{"compound": "1L-Bi2Te2Se/1L-GaS", "method": "r²SCAN+rVV10 with HSE06 band edges", "remark": "this method failed a lab check: barrier for holes", "hole barrier from GaS into Bi2Te2Se [eV]": -1.156}
{"compound": "TlI(010) with an IrGe4(0001) overlayer", "method": "r²SCAN+rVV10 with HSE06 band edges", "remark": "this method failed a lab check: a barrier's change between two metals on one substrate", "φ_Bp [eV]": 1.32}
{"compound": "YPO4(110)/CaNb2O4(010) interface", "method": "r²SCAN+rVV10 with HSE06 band edges", "hole barrier from YPO4 into CaNb2O4 [eV]": -6.70, "electron barrier from CaNb2O4 into YPO4 [eV]": -0.92}
{"compound": "BaWO4(101) with a RuO2(101) overlayer", "method": "r²SCAN+rVV10 with HSE06 band edges", "remark": "this method failed a lab check: a barrier's change between two metals on one substrate", "φ_Bn [eV]": 2.89, "φ_Bp [eV]": 3.33}
{"compound": "crystalline NiPt deposited on a-HfO2, with 7 O/nm² at the interface", "method": "DFT (r2SCAN)", "remark": "a learned potential made the glass", "separated-electrode WF [eV]": 6.219, "W_sep (unrelaxed) [J m-2]": 1.979}
{"compound": "a-La0.7Lu0.3O1.09N0.27–4H-SiC interface", "method": "DFT (r2SCAN)", "remark": "a learned potential made the glass", "dielectric layer mass density [g cm⁻³]": 6.751, "optical dielectric constant of the insulator": 4.531}
{"compound": "Re on Ge(111)", "method": "DFT (r2SCAN)", "interface energy [J m-2]": 1.30}
{"compound": "Cr/GaP(001) interface", "method": "DFT (r2SCAN)", "interface energy [J m-2]": 1.12}
{"compound": "crystalline Ti3HfC4 deposited on a-ZrO2", "method": "r²SCAN with HSE06 band edges", "remark": "a learned potential made the glass; doubtful", "φ_Bp [eV]": 3.301}
{"compound": "NaHF2(01-12) with a hexagonal La(0001) overlayer", "method": "r²SCAN+rVV10 with HSE06 band edges", "remark": "this method failed a lab check: a barrier's change between two metals on one substrate", "φ_Bn [eV]": 1.40, "φ_Bp [eV]": 8.01}
{"compound": "Mg on amorphous Al2O3", "method": "DFT (r2SCAN)", "remark": "a learned potential made the glass; this method failed a lab check: effective work function on HfO₂", "effective metal work function [eV]": 3.409}
{"compound": "In0.6875Ga0.3125As/AlAs0.625Sb0.375 interface grown on InP(001)", "method": "HSE06 + SOC", "electron barrier from In0.6875Ga0.3125As into AlAs0.625Sb0.375 [eV]": 0.924, "hole barrier from In0.6875Ga0.3125As into AlAs0.625Sb0.375 [eV]": 0.121, "calculated E_g(In0.6875Ga0.3125As) [eV]": 0.477, "calculated E_g(AlAs0.625Sb0.375) [eV]": 1.523}
{"compound": "AgInTe2(110)/AgGaTe2(110) interface", "method": "r²SCAN+rVV10", "ideal work of adhesion [J m-2]": 0.77, "shortest interatomic distance across the interface [Å]": 2.62, "dipole at the interface [eV]": -0.03}
{"compound": "InN(11-20)/Ba2ZnSb2(110) interface", "method": "r²SCAN+rVV10 with HSE06 band edges", "hole barrier from InN into Ba2ZnSb2 [eV]": -1.33, "electron barrier from Ba2ZnSb2 into InN [eV]": -1.26}
{"compound": "a-Al0.5Sn0.5O1.07N0.46–GaN interface", "method": "DFT (r2SCAN)", "remark": "a learned potential made the glass", "dielectric layer mass density [g cm⁻³]": 4.866}
{"compound": "a-Si0.9Y0.1O1.95–GaN interface", "method": "dielectric-dependent PBE0", "remark": "a learned potential made the glass", "calculated band gap of the dielectric [eV]": 8.857}